film of KCl(110) (Fm-3m) on Ag₂SiO₃(011) (P2₁2₁2₁) by r2SCAN+rVV10 => work of separation 1.02 J/m², shortest distance across 2.51 Å, interface dipole -0.799 eV
film of NaBr(100) (Fm-3m) on GeTe(100) (Fm-3m), lattice match 2 by r2SCAN+rVV10 => work of separation 0.244 J/m², shortest distance across 3.43 Å, interface dipole -0.0797 eV
film of BaMg₂Sb₂(0001) (P-3m1) on Ge(111) (Fd-3m) by r2SCAN+rVV10 => work of separation 1.13 J/m², shortest distance across 2.68 Å, interface dipole -1.19 eV
film of ZnTe(110) (F-43m) on PbTe(100) (Fm-3m) by r2SCAN+rVV10 => work of separation 0.251 J/m², shortest distance across 2.73 Å, interface dipole 0.399 eV
film of ScSb(100) (Fm-3m) on Bi₂Se₃O₁₀(110) (C2/c), lattice match 2 by r2SCAN+rVV10 (remark: this method failed a lab check: work of separation) => work of separation 0.733 J/m²
film of Cr₅B₃(112) (I4/mcm) on TbMg(100) (Pm-3m), lattice match 3 by r2SCAN+rVV10 => work of separation 3.65 J/m², shortest distance across 2.44 Å, contact potential 1.03 eV
film of Li₃N(10-10) (P6/mmm) on BaSnO₃(100) (Pm-3m) by r2SCAN+rVV10 => work of separation 2.80 J/m², shortest distance across 1.91 Å, interface dipole -1.40 eV
film of NbN(10-10) (P-6m2) on Bi₂Se₃(0001) (R-3m) by r2SCAN+rVV10 (remark: this method failed a lab check: work of separation) => work of separation 0.332 J/m²
film of PbBr₂(001) (Pnma) on BaTiO₃(100) (P4mm) by r2SCAN+rVV10 => work of separation 0.636 J/m², shortest distance across 2.48 Å, interface dipole 0.126 eV
Fm-3m Al(100) on I4/m Ti4O5(001) by r2SCAN+rVV10 => work of separation 1.74 J/m², shortest distance across 2.38 Å, contact potential 2.47 eV
film of GeS₂(001) (P2₁/c) on NaH(100) (Fm-3m) by r2SCAN+rVV10 => work of separation 0.200 J/m², shortest distance across 2.86 Å, interface dipole 0.195 eV
film of AlInAs₂(100) (P-4m2) [zincblende (110)] on BaTe₂(101) (I4/mcm) by r2SCAN+rVV10 => work of separation 0.836 J/m², shortest distance across 2.59 Å, interface dipole 0.851 eV